DFT results

RPBE//r2SCAN+rVV10 predicts that the reaction O-H* + O-VOCl2* → (O)2VOCl* + HCl (later ligand exchange; following O-H* + VOCl3 → O-VOCl2* + HCl; the grafted V is bonded to one O of the surface) on amorphous SiO$_2$ with 4.1 OH/nm² (lateral cell area of 1.45 nm²) (remark: r2SCAN+rVV10 missed its lab check on barriers; one patch of a glass that a learned potential made) has an activation barrier (from the start of the path) of 0.91 eV, a reverse barrier (from the adsorbed products) of 0.51 eV and an overall barrier (largest rise from any state to a later one, desorption included) of 0.91 eV. r2SCAN+rVV10 predicts that the reaction N-SiH2(NHtBu)* + N → N-SiH(NHtBu)* + NH (hydrogen abstraction by a radical; following N-H* + SiH2(NHtBu)2 → N-SiH2(NHtBu)* + tBuNH2; the grafted Si is bonded to one NH of the surface) on β-phase Si$_3$N$_4$(0001) at coverages of 6.0 NH$_2$ nm⁻² and 6.0 NH nm⁻² (lateral cell size 1.50 nm²) (remark: not checked against measurements) has an activation barrier (from the adsorbed state) of 0.46 eV, a transition-state energy (relative to the separated reactants) of 0.29 eV, a reverse barrier (from the adsorbed products) of 0.21 eV and an overall barrier (largest rise from any state to a later one, desorption included) of 0.53 eV. HSE06-D3(BJ)//r2SCAN+rVV10 with a ωB97M-V cluster correction predicts that the reaction Si-H* + AlH3(NMe3) → Si-AlH2(NMe3)* + H2 (ligand exchange on a hydrogen-ended surface) on Si(100)-(2×1) with a monolayer of hydrogen (one H on every dimerized Si) (lateral cell size 1.18 nm²) (remark: not checked against measurements) has an activation barrier (from the adsorbed state) of 1.50 eV, a transition-state energy (relative to the separated reactants) of 0.98 eV and a reverse barrier (from the adsorbed products) of 1.44 eV. r2SCAN+rVV10 predicts that the reaction PHC(CH3)3* → PC(CH3)3* + H* (decomposition of an adsorbed fragment; the group's H moves to a surface Ge atom that is three or more bonds from its site, and its P atom bonds to a surface Si atom that is two bonds from its site) at the two atoms of one dimer (Si-PHC(CH3)3 and Si-H) on otherwise clean Si0.5Ge0.5(001)-2×1, strained to the lattice of Si (−2.0%) (2.36 nm² cell) (remark: this method missed its lab check on barriers; may be too high, as neighbouring dimers tilt alike at a saddle; one random arrangement of the alloy) has an activation barrier of 1.01 eV and a reverse barrier of 1.16 eV. HSE06-D3(BJ)//r2SCAN+rVV10 gives the reaction N2H4(g) + H* → N2H3* + H2(g) (exchange with a surface group; the molecule's H atom bonds to the surface group's H atom, and the rest of the molecule stays on the surface) at a surface Al atom on H-covered AlN(0001) surface (H atop 3 of 4 outermost atoms, 1.00 nm² lateral cell) (remark: not checked against measurements) an activation barrier (from the adsorbed state) of 0.59 eV and a transition-state energy (relative to the separated reactants) of -2.87 eV. HSE06-D3(BJ)//r2SCAN+rVV10 predicts that the reaction O-Sn(OMe)3* + H2O → O-Sn(OH)(OMe)2* + MeOH (co-reactant's ligand exchange; following O-H* + Sn(OMe)4 → O-Sn(OMe)3* + MeOH; the grafted Sn is bonded to one O and one OH of the surface) on hexagonal wurtzite ZnO(0001) surface hydroxylated with 5.6 bridge-bonded OH per nm² (lateral cell area of 1.08 nm²) (remark: r2SCAN+rVV10 missed its lab check on barriers; a higher saddle may lie on the way; the barrier may be largely the molecule's release from another site; the polar slab has an unscreened field) has an activation barrier (from the adsorbed state) of 0.94 eV, a transition-state energy (relative to the separated reactants) of -0.28 eV, a reverse barrier (from the adsorbed products) of 0.31 eV and an overall barrier (largest rise from any state to a later one, desorption included) of 1.19 eV. RPBE//r2SCAN+rVV10 gives the reaction CH4(g) + H* → CH3* + H2(g) (exchange with a surface group; the two bonds swap partners) at a surface Si atom on H-terminated 4H-SiC(11-20) (lateral cell size 1.07 nm²) (remark: not checked against measurements) an activation barrier (from the adsorbed state) of 3.71 eV, a transition-state energy (relative to the separated reactants) of 3.78 eV, a reverse barrier (from the adsorbed products) of 3.12 eV and an overall barrier (largest rise from any state to a later one, desorption included) of 3.78 eV. RPBE//r2SCAN+rVV10 predicts that the ligand transfer F* + Ga(NMe2)3 → NMe2* + GaF(NMe2)2, which hands NMe2 to a top Zr atom (originally bonded to 6 F) on β-ZrF4(-111) (1.80 nm² cell) (remark: r2SCAN+rVV10 missed its lab check on barriers; a higher saddle may lie on the way; a lower path may exist) has an activation barrier (from the adsorbed state) of 0.97 eV, a transition-state energy (relative to the separated reactants) of 1.12 eV and a reverse barrier (from the adsorbed products) of 0.38 eV. rev-vdW-DF2//r2SCAN+rVV10 gives the reaction O-TaCl4* + H2O → O-TaCl3(OH)* + HCl (co-reactant's ligand exchange; following O-H* + TaCl5 → O-TaCl4* + HCl; the grafted Ta is bonded to one O and two OH of the surface) on hydroxylated α-Al$_2$O$_3$(0001) surface bearing 15.3 bridging OH per nm² (lateral cell size 1.37 nm²) (remark: r2SCAN+rVV10 missed its lab check on barriers; a higher saddle may lie on the way; a lower path may exist) an activation barrier (from the adsorbed state) of 0.93 eV and a transition-state energy (relative to the separated reactants) of 0.21 eV. RPBE//r2SCAN+rVV10 predicts that the reaction AlCl3 → AlCl2* + Cl* (dissociative adsorption) on clean (100) surface of TiN (lateral cell area of 1.16 nm²) (remark: r2SCAN+rVV10 missed its lab check on barriers; its electronic state is in doubt) has an activation barrier (from the adsorbed state) of 1.27 eV. HSE06-D3(BJ)//r2SCAN+rVV10 predicts that the reaction OH* + EtOH → OEt* + H2O (surface group's replacement) on hydroxylated bixbyite In2O3(111), with 3.4 bridging OH per nm² (1.78 nm² cell) (remark: not checked against measurements; the barrier may be largely the molecule's release from another site) has an activation barrier (from the adsorbed state) of 0.48 eV, a transition-state energy (relative to the separated reactants) of -0.78 eV, a reverse barrier (from an intermediate) of 0.29 eV and an overall barrier (largest rise from any state to a later one, desorption included) of 1.07 eV. RPBE//r2SCAN+rVV10 gives the reaction SbH3(g) → SbH2* + H* (dissociative adsorption; SbH2 goes to the Ge adatom and H to the Ge rest atom) at an adatom and the nearest rest atom (bare Ge and bare Ge) on clean (111) surface of germanium in its 2×2 adatom reconstruction (lateral cell area of 1.66 nm²) (remark: r2SCAN+rVV10 missed its lab check on barriers; a barrierless path may exist; a lower path may exist) an activation barrier (from the adsorbed state) of 0.29 eV, a transition-state energy (relative to the separated reactants) of 0.43 eV, a reverse barrier of 1.22 eV and an overall barrier (largest rise from any state to a later one) of 0.43 eV.